Calculated properties

Task: estimate the ωB97M-V//ωB97X-D3(BJ) result for the reactant complex of the gas-phase protolysis Ir(Me-amd)(CO)2 + CH3OH → Ir(CH3O)(CO)2 + HMe-amd (singlet; HMe-amd: N,N'-dimethylacetamidine, Me-amd: N,N'-dimethylacetamidinate) (remark: not checked against measurements).
Answer: enthalpy relative to the separated reactants at 298 K -26.8 kJ mol⁻¹

Task: estimate the ωB97M-V/SMD//B3LYP-D4 with no outer waters result for [Ni(C10H12N2O8)(OH)]3- (solvent: water) (octahedral, triplet, ligand bound by 2 amine N and 3 carboxyl O; ligand, in any protonation state: ethylenediaminetetraacetate).
Answer: highest occupied MO energy -8.276 eV, lowest virtual orbital energy εL (possibly a diffuse state) 0.988 eV, gas-to-solution transfer energy (continuum solvent model) -1494.5 kJ mol⁻¹ and dipole moment in the center-of-mass frame 15.55 D

Q: What does HSE06 on r2SCAN geometries give for an O atom (bonded to 4 Zn at 1.95 to 2.03 Å) in amorphous Ga-Zn-O with Ga:Zn = 1:5 (defect-free, quenched sample 5) (remark: such values missed their lab check; a learned potential made the glass; the sign means little, as η is near 1)?
A: The nuclear quadrupole coupling constant C_Q of ¹⁷O is 1.76 MHz.

Q: What does DD-r2SCAN give for Ni on Al's site in rhombohedral LaAlO3 (space group R-3c) (net spin 1 μB at charge 0 and 2 μB at charge -1)?
A: The configuration-coordinate difference ΔQ between the q = 0 and q = -1 equilibrium geometries is 2.07 amu^½ Å and the maximum ionic displacement between the 0 and -1 charge states is 0.13 Å.

Q: What does DFT (r2SCAN) give for an O atom (bonded to 1 Ga and 2 Zn; to 2 Ga and 1 Zn without the defect; 3.60 Å from the defect) at interstitial H (charge -1; as a hydroxyl; nearest metals Ga at 2.3 Å, Ga at 2.5 Å, Ga at 2.5 Å, Zn at 3.0 Å and Zn at 3.5 Å) in amorphous Ga-Zn-O with Ga:Zn = 1:2 (remark: such values missed their lab check; a learned potential made the glass; metals trap two of the electrons, and in HSE06 such forms are almost never as stable as charge +1)?
A: The nuclear quadrupole coupling constant C_Q of ¹⁷O is 3.48 MHz and the EFG asymmetry parameter η is 0.17.

Task: estimate the RPBE result for a Ge•(Si₂Ge) dangling bond near the relaxed Si0.5Ge0.5(001)/SiO2 boundary (0.5 Å into the Si0.5Ge0.5 from interface 2, total charge 0, reaction: Ge• + HCl → Ge-Cl + H) (remark: one path at one site in one model; the released atom ends up bonded, not free; not checked against measurements).
Answer: initial-state energy, EIS, with the lone neutral dangling bond and HCl in the gas phase as the energy zero 1.39 eV and ΔEFS vs. DB⁰ + HCl(g) 0.66 eV

Task: estimate the RPBE result for CaNiIn4 (space group No. 63) (remark: not checked against measurements).
Answer: combined area of the spin-up and spin-down Fermi surfaces 18.6 Å⁻², Fermi velocity averaged over the Fermi surface 7.78 ×10⁵ m/s and N(EF) 0.393 states/(eV atom)

Task: estimate the transition-state theory on HSE06-D3(BJ)//r2SCAN+rVV10 result for the etch step (*O)3Si(OH) + HF(g) + H2O(g) → (*O)2SiF(OH) + *OH + H2O(g) (HF breaking the Si-O back bond, with H2O as the proton's relay) on amorphous SiO2 with 2.1 OSiMe3 and 2.1 OH per nm² (at the Si that starts bonded to O at 1.60, O at 1.61, O at 1.62 and O at 1.65 Å, whose 1.61 Å bond breaks, 1.45 nm² cell) (remark: r2SCAN+rVV10 missed its lab check on barriers; a higher saddle may lie on the way; a lower path may exist; one patch of a glass that a learned potential made; one site of one small amorphous model; the products lie above the transition state).
Answer: log base 10 of the per-second reaction rate constant of the adsorbed species at 25 °C -14.2, log base 10 of the per-second reaction rate constant of the adsorbed species at 250 °C -2.4 and log base 10 of the per-second reaction rate constant of the adsorbed species at 600 °C 4.0

Task: estimate the RPBE on r2SCAN geometries result for a Mo substitutional on Hf (Mo_Hf) in HfB2 (space group No. 191) (remark: not checked against measurements; may not be converged with the cell's size).
Answer: dissolution energy of Mo with elemental bulk Mo and Hf as reference states 2.30 eV

Q: What does r2SCAN+rVV10//rev-vdW-DF2 give for the reaction CoCp(CO)2* → CoCp(CO)* + CO* on Si-terminated CoSi2(111) precovered with 5.4 CH3 per nm² (1.49 nm² cell) (remark: the same calculation in rev-vdW-DF2 missed its lab check on clean surfaces' barriers; the surface itself rearranges)?
A: The ETS − EIS, with the adsorbed reactant as initial state is 0.22 eV, the transition-state energy relative to the gas-phase reactant is -1.03 eV and the coverage-induced shift of the transition-state energy from its clean-surface value, both relative to the gas phase is -0.37 eV.

Q: What does r2SCAN+rVV10 give for the reaction NMe2* + H* → HNMe2 (ligand's removal by adsorbed hydrogen; following HNMe2 → NMe2* + H*) on unpassivated Cu(111) surface (0.88 nm² cell) (remark: not checked against measurements)?
A: The energy change of reaction, final state = separated products is 0.44 eV, the energy of reaction to the adsorbed products (desorption not included) is -0.62 eV and the desorption energy of the gas-phase product is 1.06 eV.

Q: What does r2SCAN+rVV10 give for the reaction O-H* + O-SiH2(NEt2)* → (O)2SiH2* + HNEt2 (later ligand exchange; following O-H* + SiH2(NEt2)2 → O-SiH2(NEt2)* + HNEt2; the grafted Si is bonded to one O of the surface) on hydroxylated monoclinic HfO2(001), with 7.6 bridging OH per nm² (1.06 nm² cell)?
A: The new Si-O bond length in the product is 1.68 Å.

Q: What does DFT (r2SCAN) give for Ti on Hf's site next to a vacancy of O in HfSiO4 (space group I41/amd) (charge +2)?
A: The net atomic charge from Bader analysis for one O atom 3.9 Å from the center of the defect is -1.45 e and the net atomic charge from Bader analysis for one O atom 5.2 Å from the center of the defect is -1.61 e.

Task: estimate the BEEF-vdW + harmonic transition-state theory on rescaled rev-vdW-DF2 geometries and vibrations result for outward diffusion of B at the Si-terminated PtSi(011) surface (axes b < a < c, 1.3 B atoms/nm², from its most stable site up to 2.37 Å deep to that on the surface) (remark: not checked against measurements; a host atom moved far off its site; a lower route may have been missed; the saddle leads to a state with a displaced host atom).
Answer: log₁₀[k(200 °C)/s⁻¹] 5.6, log₁₀[k(300 °C)/s⁻¹] 7.0 and log₁₀[k(400 °C)/s⁻¹] 7.9

Q: What does PBE0-D3(BJ)/SMD//B3LYP-D4 with no outer waters give for the aqueous conversion of [Ce(H3SiO4)(OH)(H2O)6]²⁺ (square antiprismatic, singlet, ligand bound by 1 O, protonated at O ×3) to [Ce(H3SiO4)(OH)(H2O)4]²⁺ (octahedral, singlet, ligand bound by 1 O, protonated at O ×3) (balanced by liquid water; ligand, in any protonation state: silicate) (remark: not checked against measurements)?
A: The ΔG° at 25 °C is 0.4 kJ mol⁻¹.

Q: What does G0W0@ωB97X-D3(BJ)//ωB97X-D3(BJ) give for gaseous MoCl5(SMe2) (name: pentachloro(dimethyl sulfide)molybdenum) (remark: not checked against measurements)?
A: The electron binding energy of occupied level 19, numbered downward from the highest with degenerate levels taken together is 20.8 eV, the electron binding energy of occupied level 20, numbered downward from the highest with degenerate levels taken together is 23.8 eV, the electron binding energy of occupied level 21, numbered downward from the highest with degenerate levels taken together is 24.2 eV, the electron binding energy of occupied level 22, numbered downward from the highest with degenerate levels taken together is 24.6 eV, the electron binding energy of occupied level 23, numbered downward from the highest with degenerate levels taken together is 25.1 eV and the electron binding energy of occupied level 24, numbered downward from the highest with degenerate levels taken together is 26.3 eV.

Q: What does DD-PBE0 on HSE06 geometries give for Ti on Al's site next to interstitial H in wurtzite AlN (space group P63mc) (charge -2, spin 1, about Cs symmetry, nucleus: Ti with 1 H at 1.76 Å and 4 N at 2.11 to 2.19 Å, part of the defect and with the most spin) (remark: not checked against measurements)?
A: The ⁴⁷Ti quadrupolar coupling constant is -35.8 MHz.

Q: What does BEEF-vdW on rescaled rev-vdW-DF2 geometries give for a layer of atomic O on the Si-terminated IrSi(011) surface (axes b < a < c, 10.2 O atoms/nm²) (remark: the same calculation in rev-vdW-DF2 missed its lab check on pure metals; the layer reconstructs the surface, and other reconstructions may be lower)?
A: The E_ads per O atom vs. gas-phase H2O − H2, negative when exothermic is -0.54 eV.

Task: estimate the hybrid DFT (HSE06) result for a complex of a La substitutional on Hf and an Y substitutional on Zr (La_Hf–Y_Zr) in HfZrO4 (space group No. 7) (polar orthorhombic phase, Hf and Zr in alternate (001) planes, charge -1, spin 1/2, about C1 symmetry, nucleus: La with 8 O at 2.22 to 3.07 Å, part of the defect, 4.71 Å from the atom with the most spin) (remark: this charge is never the stable one; the defect's images may have set the spin's place).
Answer: net unpaired spin inside the atomic Voronoi polyhedron 0.009 electrons, site-projected net spin of s character (PAW sphere) 0.001 electrons, integrated p spin density inside the atomic PAW sphere 0.007 electrons, integrated d spin density inside the atomic PAW sphere -0.001 electrons and f component of the site's PAW-sphere spin magnetisation 0.002 electrons

Task: estimate the r2SCAN+rVV10 result for monolayer NbOI2 in the NbOI2-type structure (at -1% biaxial strain, uniform polarization reversal at fixed lattice) (remark: not checked against measurements).
Answer: uniform polarization reversal barrier 0.70 meV per 8-atom cell

Q: What does TASK give for LiRh3 (space group No. 44) (remark: not checked against measurements)?
A: The Sharvin conductance per unit area through the (001) plane is 1.06 ×10¹⁵ S/m², the Sharvin conductance per unit area through the (100) plane is 1.40 ×10¹⁵ S/m², the Sharvin conductance per unit area through the (010) plane is 0.793 ×10¹⁵ S/m², the Sharvin conductance per unit area through the (110) plane is 1.39 ×10¹⁵ S/m², the Sharvin conductance per unit area through the (101) plane is 1.33 ×10¹⁵ S/m² and the Sharvin conductance per unit area through the (011) plane is 1.04 ×10¹⁵ S/m².

Task: estimate the DFT (r2SCAN) result for Ca migration by the vacancy mechanism in RuAl (space group Pm-3m) (on Ru's site, paired with a vacancy of Ru) (remark: this method missed its lab check; an upper bound).
Answer: Ea for diffusion at constant cv 1.85 eV

Task: estimate the PBEsol ΔSCF on HSE06 geometries result for a C atom (bonded to 1 O at 1.42 Å and 3 Si at 1.89 to 1.95 Å; 3.2 Å from the defect's centre; 0.8 Å into the 4H-SiC from the interface at the C face (000-1) of 4H-SiC) at interstitial H (charge +1; 0.2 Å into the amorphous SiO2 from the interface at the C face (000-1) of 4H-SiC) in a stack of nitrided SiO2 on the polar faces of 4H-SiC (remark: atoms' shifts narrowly missed their lab check; one small model of the interface).
Answer: C 1s chemical shift relative to the same atom in the absence of the defect 0.52 eV, C 1s initial-state shift referenced to the same atom without the defect 0.55 eV and final-state contribution to the C 1s core-level shift relative to the same atom without the defect -0.03 eV

Q: What does transition-state theory on rev-vdW-DF2//r2SCAN+rVV10 give for the reaction H2Se(g) → SeH* + H* (dissociative adsorption; SeH goes to the In atom and H to the P atom) at two bonded surface atoms (bare In and bare P) on InP(110) clean surface (1.47 nm² cell) (remark: r2SCAN+rVV10 missed its lab check on barriers)?
A: The log₁₀ of the rate of crossing the barrier from the gas, per free site, in s⁻¹, at p = 1 Torr and T = 400 °C is 3.6, the log₁₀ of the rate of crossing the barrier from the gas, per free site, in s⁻¹, at p = 1 Torr and T = 550 °C is 3.5, the log₁₀ of the rate of crossing the barrier from the gas, per free site, in s⁻¹, at p = 1 Torr and T = 700 °C is 3.4, the log10[k(400 °C)/s⁻¹], starting from the adsorbed state is 8.5, the log10[k(550 °C)/s⁻¹], starting from the adsorbed state is 9.3 and the log10[k(700 °C)/s⁻¹], starting from the adsorbed state is 9.9.

Q: What does DD-r2SCAN give for a Ru substitutional on Ti (Ru_Ti) in tetragonal SrTiO3 (space group No. 140) (net spin 2 μB at charge 0 and 1 μB at charge -1) (remark: depends on the cell's size; may include a distortion of the host itself; such values missed their lab check)?
A: The vertical luminescence energy for conduction-band electron capture, initial defect charge 0 is 0.35 eV, the vertical electron photoionization energy of the defect in charge state -1 is 1.99 eV, the vertical PL energy, valence band hole captured by the defect at q = -1 is 1.76 eV and the vertical excitation energy from the VBM to the defect level, initial charge state 0 is 3.41 eV.

Q: What does r2SCAN molecular dynamics give for the recoil ejection of ZrF from the surface of initially bare monoclinic ZrO2(-111), then modified (O replaced by 2 F: 0.8 per nm²) (kick along the outward normal to the group ZrF as a whole with ligands that it shared with its neighbours, which has 5 Zr-O, 1 Zr-F and 1 F-Zr bonds to the surface and whose Zr lies 1.15 Å below the highest atom, 1.33 nm² cell at 0 K, one trajectory after a recoil of 21.11 eV, the departing fragment being the kicked atoms with any ligands that hung on them, less any that have broken away) (remark: may be off, as the trajectory didn't conserve energy well)?
A: The height gained by the departing fragment at t = 8.81 fs is 0.53 Å, the height gained by the departing fragment at t = 18.42 fs is 1.06 Å, the height gained by the departing fragment at t = 29.01 fs is 1.58 Å, the height gained by the departing fragment at t = 39.51 fs is 2.02 Å, the height gained by the departing fragment at t = 55.5 fs is 2.54 Å and the height gained by the departing fragment at t = 75.87 fs is 3.00 Å.

Task: estimate the PBEsol at r2SCAN's lattice result for Mg on In's site next to Si on In's site in bixbyite In2O3 (space group Ia-3) (charge 0, C1 symmetry, local vibrational mode: the 3rd highest of 6 found about its light atoms) (remark: its lab check passed, but had no case like this; the structure may be metastable in r2SCAN; further local modes may be missing).
Answer: harmonic vibrational frequency 695 cm^-1

Q: What does optB88-vdW//rev-vdW-DF2 give for the surface step HCOOH* → HCO* + OH* on Mo (110) precovered by 2.3 (Cp) per nm² (1.75 nm² cell) (remark: the same calculation in rev-vdW-DF2 missed its lab check on clean surfaces' barriers)?
A: The ETS − EIS, with the adsorbed reactant as initial state is 0.16 eV and the reverse activation barrier from the separately adsorbed products is 1.45 eV.

Task: estimate the hybrid DFT (HSE06) result for O_i in a-In-Ga-Zn-O (In:Ga:Zn = 5:1:6) (at a site where it rests at charge 0 as a peroxide ion, with O bonded to In at 2.17 Å, Zn at 2.21 Å, In at 2.55 Å, and O bonded to In at 2.13 Å, In at 2.38 Å, In at 2.41 Å) (remark: a learned potential made the glass; not checked against measurements, and a related check on crystals missed; the RPA puts such levels lower in energy; one site in one model).
Answer: (0/2-) charge transition level below the CBM 0.75 eV

Q: What does DD-PBE0 on HSE06 geometries give for a complex of a F substitutional on O and a Mg substitutional on Al (F_O–Mg_Al) in alpha-Al2O3 (charge -1, spin 1/2, about C1 symmetry, nucleus: O with 4 Al at 1.85 to 2.02 Å, 2.02 Å from the atom with the most spin) (remark: this charge is never the stable one)?
A: The isotropic hyperfine interaction with the oxygen-17 nucleus is -88.7 MHz, the anisotropic ¹⁷O hyperfine coupling constant b (A∥ = a + 2b) is -5.67 MHz, the ¹⁷O quadrupolar coupling constant CQ is 2.40 MHz and the net unpaired spin inside the atomic Voronoi polyhedron is 0.048 electrons.

Q: What does DFT (r2SCAN) give for a complex of a C substitutional on B and an O substitutional on N (C_B–O_N) in BN (space group No. 216) (charge +1, C3v symmetry, atom: the defect's O, with 3 B as neighbours)?
A: The on-site force constant along the stiffest axis (all other atoms fixed) is 29.1 eV/Å², the on-site force constant along the intermediate principal axis (all other atoms fixed) is 28.6 eV/Å² and the on-site IFC (softest axis, other atoms fixed) is 23.3 eV/Å².

Q: What does hybrid DFT (HSE06) give for a vacant N site with H introduced at the defect near the boundary between Si3N4 and (001)-oriented Si (2.1 Å into the amorphous Si3N4 from interface 1) (remark: one site in one model; one charge is only metastable; includes a wider rearrangement of the stack; the defect moves or rebonds away from this site; this method missed its lab check)?
A: The +1/0 trap level above the silicon valence band edge is -2.38 eV and the 0/-1 trap level above the silicon valence band edge is 2.39 eV.